r2SCAN+rVV10 predicts that acetylacetone (enol) adsorbed on bare Au(111) (coverage 0.86 per nm², intact) (remark: this method missed its lab check; the real surface's reconstruction is left out) has an adsorption energy E_ads (negative = exothermic) of -0.86 eV.
PBEsol on HSE06 geometries gives B on C's site next to P on C's site in 4H-SiC (space group P63mc) (4H polytype, charge +1, spin 1/2, on the quasi-cubic site of C and the quasi-cubic site of C, about C1 symmetry) a summed spin population Σρ(B) of 0.24 electrons, a summed spin population Σρ(C) of 0.47 electrons, a summed spin population Σρ(P) of 0.08 electrons and a summed spin population Σρ(Si) of 0.21 electrons.